{"compound": "HoBeSi", "space_group": "P6_3/mmc, No. 194", "method": "r2SCAN meta-GGA", "phonon-limited resistivity at 300 K along the best direction in r2SCAN [μΩ cm]": 15.14, "ratio of the highest to the lowest resistivity by direction in r2SCAN": 1.32, "phonon-limited resistivity at 77 K by Ziman's formula in r2SCAN [μΩ cm]": 1.63, "rise of the phonon-limited resistivity with temperature at 300 K [% per K]": 0.418, "Drude lifetime of the electrons at 300 K in r2SCAN [fs]": 13.7, "plasma energy in r2SCAN [eV]": 4.65}
{"compound": "ThCoGe3", "space_group": "I4mm, No. 107", "method": "r2SCAN meta-GGA", "phonon-limited resistivity at 300 K along the best direction in r2SCAN [μΩ cm]": 18.41, "ratio of the highest to the lowest resistivity by direction in r2SCAN": 2.96, "phonon-limited resistivity at 77 K by Ziman's formula in r2SCAN [μΩ cm]": 3.82, "rise of the phonon-limited resistivity with temperature at 300 K in r2SCAN [% per K]": 0.361, "Drude lifetime of the electrons at 300 K in r2SCAN [fs]": 15.3, "plasma energy in r2SCAN [eV]": 3.68}
{"compound": "NbSiAs", "space_group": "P4/nmm", "method": "r2SCAN meta-GGA", "phonon-limited resistivity at 300 K along the best direction in r2SCAN [μΩ cm]": 37.24, "ratio of the highest to the lowest resistivity by direction in r2SCAN": 1.38, "phonon-limited resistivity at 77 K by Ziman's formula in r2SCAN [μΩ cm]": 5.26, "rise of the phonon-limited resistivity with temperature at 300 K in r2SCAN [% per K]": 0.381, "Drude lifetime of the electrons at 300 K in r2SCAN [fs]": 26.1, "plasma energy in r2SCAN [eV]": 2.14}
{"compound": "MgIr2Al", "space_group": "P4/mmm, No. 123", "method": "r2SCAN meta-GGA", "phonon-limited resistivity at 300 K along the best direction in r2SCAN [μΩ cm]": 2.09, "ratio of the highest to the lowest resistivity by direction in r2SCAN": 1.09, "phonon-limited resistivity at 77 K by Ziman's formula [μΩ cm]": 0.34, "rise of the phonon-limited resistivity with temperature at 300 K in r2SCAN [% per K]": 0.37, "Drude lifetime of the electrons at 300 K in r2SCAN [fs]": 43.6, "plasma energy in r2SCAN [eV]": 7.23}